{"compound": "CrB-type calcium monosilicide(001) slab", "system": "11.7 Å slab", "method": "MACE-MPA-0 (machine-learned potential)", "E_surf [J/m2]": 0.84}
{"compound": "hexagonal zinc telluride(10-10) slab", "space_group": "#186", "system": "7.4 Å slab", "method": "PBE+D3(BJ)", "E_vac − E_CBM [eV]": 3.03, "experiment": "ZnTe (cubic, F-43m): electron affinity 3.53 eV (298 K)"}
{"compound": "MoNbAs2", "space_group": "P-3m1", "system": "(10-10) surface, 5.8 Å film", "method": "RPBE", "remark": "doubtful: it includes the strain energy of another functional's geometry", "E_surf [J/m2]": 1.11}
{"compound": "In5AlAs6", "space_group": "#1", "system": "silicon at the arsenic position (site 4 of 6), 1 out of 12", "method": "DFT-LDA", "remark": "doubtful: it includes the strain energy of another functional's geometry", "ΔE_sub [eV]": 1.51}
{"compound": "Ta2WMo2(100) slab", "space_group": "#12", "system": "6.5 Å slab", "method": "DFT (PBEsol)", "WF [eV]": 3.70}
{"compound": "NaLiMgMn3O8", "space_group": "R3m", "method": "DFT (r2SCAN)", "remark": "doubtful: it includes the strain energy of another functional's geometry", "mixing enthalpy with respect to R-3m Li2MgMn3O8 and R-3m Na2MgMn3O8 [meV/atom]": 7.250}
{"compound": "Ta2W2CN3", "space_group": "#156", "system": "selenium at the nitrogen position (next to 6 W), 1 out of 12", "method": "DFT (PBEsol)", "ΔE_sub [eV]": 4.76}
{"compound": "CaTe (calcium monotelluride)", "system": "thin film exposing the (110) face, ~9 Å thick, outermost Ca replaced by Mg", "method": "vdW-DF-cx", "valence band maximum below the vacuum level [eV]": 4.89}
{"compound": "Sr3HfTi2O9", "space_group": "#164", "system": "bismuth at the titanium position, 1 out of 4", "method": "DFT (PBEsol)", "net spin magnetic moment per cell [μ_B]": 0.929, "largest atomic spin magnetic moment [μ_B]": 0.205}
{"compound": "ordered W0.5Mo0.5O3", "space_group": "#26", "system": "2D sheet, 3-layer stack", "method": "HSE06@PBE", "theoretical smallest direct gap [eV]": 2.804}
{"compound": "GeSi2C2Sn(010) slab", "space_group": "#8", "system": "6.9 Å slab", "method": "r²SCAN+rVV10", "valence band maximum below the vacuum level [eV]": 4.94}
{"compound": "Hf4SeS3Te4", "space_group": "P3m1", "method": "MACE-MPA-0 (machine-learned potential)", "remark": "doubtful: it includes the strain energy of another functional's geometry", "E_f [eV/atom]": -1.16}
{"compound": "Hf3Zr3SiC2N3", "space_group": "#8", "method": "DFT (PBEsol)", "shortest interatomic distance [angstrom]": 2.179}
{"compound": "Ti4CN3", "space_group": "#47", "system": "chlorine at the nitrogen position (site 2 of 2), x_Cl = 8.33%", "method": "DFT-LDA", "cell parameter a [angstrom]": 3.005, "unit-cell edge length b [angstrom]": 4.244, "lattice constant c [angstrom]": 6.020, "avg. dopant–NN distance (6 neighbors) [angstrom]": 2.323, "change in average atomic volume [%]": 3.763}
{"compound": "MgSn2Br6", "space_group": "#162", "method": "DFT-LDA", "E_f [eV/atom]": -1.22}
{"compound": "Nb4CN", "space_group": "#11", "method": "PET-OMAD-S (machine-learned potential)", "lowest zone-center optical phonon frequency (negative if imaginary) [cm^-1]": 98.85}